formula; system; theory; remark; result
amorphous SiO2 with 4.1 Si-CH3 per nm²; Cl atom (bonded to Si of the surface) of reacted HfCl4 (split into Cl3Hf (on O) and Cl (on Si)), coverage 0.69 per nm²; r²SCAN ΔSCF on r²SCAN+rVV10 geometries; "not checked against measurements; one small patch, and a learned potential made the glass; other products may be lower"; "Cl 2p3/2 BE shift (reference: Cl attached to Hf in HfCl4 vapor) -1.42 eV; initial-state contribution to the Cl 2p3/2 core-level shift relative to Cl bonded to Hf in gas-phase HfCl4 -0.93 eV; Cl 2p3/2 BE shift due to final-state effects, referenced to Cl bound to Hf in HfCl4 vapor -0.49 eV"
p(2×1)-O/Mo(110) (0.5 ML, threefold hollow); Cl atom (bonded to 3 Mo of the surface) of adsorbed atomic Cl, coverage 0.89 per nm²; RPBE ΔSCF on r²SCAN+rVV10 geometries; not checked against measurements; BE(Cl 2p3/2) + Φ(adsorbate-free surface) − BE(Cl 2p3/2, Cl bonded to H in HCl gas) -3.54 eV
Ru(0001)-p(2×2)-O (θ = 1/4, hcp sites); "Cl atom (bonded to Ta, and to Ru of the surface; one of 2 alike) of intact adsorbed TaCl5, coverage 0.99 per nm²"; PBEsol ΔSCF on r²SCAN+rVV10 geometries; not checked against measurements; ΔE_B(Cl 2p3/2) vs. TaCl5(g) (Cl bound to Ta, 2.32 Å from its heavy neighbor) after adding the work function Φ of the adsorbate-free surface -1.43 eV
pristine RuAl(110); "Cl atom (in Cl2Si; bonded to Si; one of 2 alike) of reacted Si2Cl6 (split into Cl3Si2 (on Ru) and 3 × Cl (on Al and Ru)), coverage 1.00 per nm²"; RPBE ΔSCF on r²SCAN+rVV10 geometries; "not checked against measurements; other products may be lower"; BE(Cl 2p3/2) + Φ(adsorbate-free surface) − BE(Cl 2p3/2, Cl bonded to Si in Si2Cl6 gas) -3.00 eV
clean (100) surface of silicon with p(2×2) ordering of buckled dimers; "Cl atom (in Cl2Ge; bonded to Ge, and to Si of the surface; one of 2 alike) of reacted GeCl4 (split into Cl2Ge (on Si) and 2 × Cl (on Si)), coverage 0.85 per nm²"; HSE06 ΔSCF on r²SCAN+rVV10 geometries; "not checked against measurements; other products may be lower"; Cl 2p3/2 BE shift (reference: Cl attached to Ge in GeCl4 vapor) -2.04 eV
bare alpha-Al2O3 (0001); "Cl atom (bonded to Al of the surface; one of 3 alike) of reacted PCl3 (split into P (on O) and 3 × Cl (on Al)), coverage 0.73 per nm²"; HSE06 ΔSCF on r²SCAN+rVV10 geometries; "not checked against measurements; other products may be lower"; Cl 2p3/2 BE shift (reference: Cl attached to P in PCl3 vapor) -3.03 eV
uncovered (110) face of tungsten; "Cl atom (bonded to Mo, and to 3 W of the surface; one of 2 alike) of intact adsorbed MoCl5, coverage 0.88 per nm²"; PBEsol ΔSCF on r²SCAN+rVV10 geometries; "not checked against measurements; may be in another magnetic state; at best metastable, as a reacted form is lower"; BE(Cl 2p3/2) + Φ(adsorbate-free surface) − BE(Cl 2p3/2, Cl bonded to H in HCl gas) -2.86 eV
clean (-111) face of HfO2 in the monoclinic phase; "Cl atom (in Cl3Hf; bonded to Hf) of the adsorbed product of the step HfCl4 → HfCl3* + Cl*, coverage 0.76 per nm²"; r²SCAN ΔSCF on r²SCAN+rVV10 geometries; "not checked against measurements; the product may have lower forms"; "Cl 2p3/2 BE shift (reference: Cl attached to Hf in HfCl4 vapor) -1.77 eV; initial-state contribution to the Cl 2p3/2 core-level shift relative to Cl bonded to Hf in gas-phase HfCl4 -0.76 eV; Cl 2p3/2 BE shift due to final-state effects, referenced to Cl bound to Hf in HfCl4 vapor -1.01 eV"